When Fm-3m Pd(100) on Ia-3 In2O3(100) is calculated with r²SCAN+rVV10, the minimum interfacial distance is 1.99 Å.

When Ti3NbC4 (space group Pm-3m) is calculated with DFT-r2SCAN, the negative of the reaction energy with solid Cu is 0.00 eV per Cu atom and the first-stage gravimetric Cu uptake capacity is 0.0 %.

We ran r²SCAN+rVV10 on a SnSe/PtSSe van der Waals heterostructure and found that its E_bind is 20.4 meV Å⁻², its d_int is 3.26 Å and its interface dipole energy is -0.197 eV.

When PbI2 on phosphorene is calculated with HSE06 with r²SCAN's spin-orbit shift, the theoretical band gap E_g of phosphorene is 1.55 eV and the theoretical band gap E_g of PbI2 is 2.54 eV.